Computed values

Au3Li2Cl6 (No. 12) (P = 1.5 GPa) was studied in DFT (PBE), where its theoretical bandgap energy equals 0.00 eV.